We ran B1WC on IrSiSe (space group P2$_1$/c, #14) and found that its computed direct gap E$_g$,dir is 1.991 eV.
When CdRb$_2$F$_2$Cl$_2$ (space group I4/mmm, #139) (3 GPa) is calculated with AM05, the computed direct gap E$_g$,dir is 4.122 eV.
We ran PET-OMat-S (machine-learned potential) on Zn$_2$HgMg$_2$S$_5$ (space group R3m, #160) and found that its volume is 22.7 Å³/atom.
We ran r2SCAN meta-GGA on CuMo (space group Amm2, #38) and found that its volume is 13.8 Å³/atom.
When AuAgSr$_2$O$_4$ (space group C2/m, #12) ((100) in-plane biaxial strain of +1%) is calculated with r2SCAN meta-GGA, the volume is 15.8 Å³/atom.
We ran PET-OMAD-S (machine-learned potential) on Au$_2$CuY (space group P4/mmm, #123) and found that its G$_{Hill}$ is 20.51 GPa, its VRH-averaged elastic modulus E is 57.79 GPa, its C11 is 132.3 GPa, its C12 is 83.18 GPa, its C13 is 98.27 GPa and its C33 is 129.8 GPa.
When Ga$_2$ZnV (space group P4/mmm, #123) is calculated with DFT (PBEsol), the polycrystalline P-wave velocity is 5.109 km/s, the polycrystalline shear wave velocity is 2.711 km/s and the Debye temperature from elastic constants is 375.4 K.
We ran r2SCAN meta-GGA on pyrochlore Lu2Ti2O7 (space group Fd-3m) (remark: without LO-TO splitting) and found that its top zone-centre optical mode is 802 1/cm.
When Be$_3$Fe (space group P4/mmm, #123) (ε_[110] = -0.8%, uniaxial) is calculated with PBEsol+DMFT (remark: not the ground state), the largest lasting magnetic moment of any d shell in the paramagnetic regime is 0.774 Bohr magnetons, the maximum equal-time d-shell moment is 1.668 Bohr magnetons and the mass enhancement m*/m is 2.337.
We ran PET-OMat-S (machine-learned potential) on HfSi4C5 (space group Cm) and found that its lowest optical phonon frequency at Γ (imaginary shown as negative) is 103.2 1/cm.
When Zn$_2$GeSiN$_4$ (space group I$\bar{4}$2m, #121) (ε_[001] = -1%, uniaxial) is calculated with AM05, the E$_{strained}$ − E$_{unstrained}$ is 0.696 meV atom⁻¹ and the uniaxial stress (tension positive) is -2.051 GPa.
We ran PET-OMat-S (machine-learned potential) on Mo$_3$Si$_4$ (space group I4/mmm, #139) and found that its volume is 13.9 Å³/atom.
We ran evGW0@r²SCAN on Ga$_2$S$_3$ (space group Imm2, #44) ((001) in-plane biaxial strain of +1%) and found that its computed direct gap E$_g$,dir is 3.332 eV. As measured, unstrained Ga2S3 (Cc) has a band gap of 2.8 eV.
When LiS$_8$ (space group C2/m, #12) is calculated with rVV10 (remark: without LO-TO splitting), the top zone-centre optical mode is 665 1/cm.
When AlAg$_2$ (space group P$\bar{6}$2m, #189) is calculated with r2SCAN meta-GGA, the DOS near E$_F$ (about ±0.2 eV) is 0.252 states/eV per atom.
When SnGeTe (space group P4/nmm, #129) is calculated with AM05, the volume is 26.1 Å³/atom.
When Al$_2$Ga$_3$N$_4$As (space group Cm, #8) is calculated with SevenNet-l3i5 (machine-learned potential), the lowest optical phonon frequency at Γ (imaginary shown as negative) is 87.70 1/cm.
We ran r2SCAN meta-GGA on CoPdO$_2$ delafossite (uniaxial [0001] strain of +1.5%, laterally clamped) and found that its avg. NN distance r$_{NN}$ is 1.933 Å, its distance from palladium to the closest atom in its first coordination shell is 2.028 Å and its d$_{max}$ from Pd to its first coordination shell is 2.028 Å.
When Pt$_2$SSe (space group P$\bar{4}$m2, #115) (ε_[110] = -1%, uniaxial) is calculated with SG4 (remark: without LO-TO splitting), the top zone-centre optical mode is 434 1/cm.
We ran GFN1-xTB (tight binding) on Al$_2$GaAs$_3$ (space group I$\bar{4}$m2, #119) ((110) in-plane biaxial strain of +1.2%) and found that its volume is 22.7 Å³/atom.
When In$_5$AlCa (space group P4/mmm, #123) is calculated with PET-MAD-S 1.6 (machine-learned potential), the C44 is 2.30 GPa, the Poisson's ratio ν$_H$ in the Hill approximation is 0.442, the polycrystalline P-wave velocity is 2.771 km/s, the polycrystalline shear wave velocity is 0.895 km/s and the Debye temperature from elastic constants is 103.1 K.
We ran DFT-LDA on La$_5$SbP$_4$ (space group Immm, #71) (remark: doubtful: it includes the strain energy of another functional's geometry) and found that its formation energy per atom is -1.46 eV per atom.
When Al6P2As3Sb (space group P-4m2) is calculated with PET-OMAD-S+D3(BJ) (machine-learned potential), the B$_0$ is 74 GPa.
When NaKRbFrOBr$_2$ (space group Imm2, #44) is calculated with DFT-LDA, the electron band mass is 0.30 m_0.
When RuK$_2$O$_2$Cl$_4$ (space group I4/mmm, #139) is calculated with HSE06 hybrid DFT, the computed band gap E$_g$ is 3.18 eV.
When NbW$_4$C$_5$ (space group Amm2, #38) is calculated with DFT-LDA, the volume is 10.4 Å³/atom.
When TiSeTe (space group F$\bar{4}$3m, #216) is calculated with HSE06 hybrid DFT, the computed band gap E$_g$ is 0.00 eV.
We ran HSE06 hybrid DFT on Ga$_2$Rh$_3$Nb (space group P4/mmm, #123) and found that its lowest optical phonon frequency at Γ (imaginary shown as negative) is 97.07 1/cm.
When TaMgI$_4$ (space group R$\bar{3}$m, #166) is calculated with rVV10, the B$_0$ is 24 GPa.
We ran SevenNet-l3i5 (machine-learned potential) on Zr$_2$Ta$_3$Sc (space group P$\bar{6}$2m, #189) and found that its lowest optical phonon frequency at Γ (imaginary shown as negative) is 60.18 1/cm.
We ran BLYP on GeSi5C5Sn (space group P3m1) (at 5 GPa) and found that its volume is 12.9 Å³/atom.
When V$_2$Ta$_2$GeSi (space group P4mm, #99) is calculated with DFT (PBEsol), the lowest optical phonon frequency at Γ (imaginary shown as negative) is 95.00 1/cm.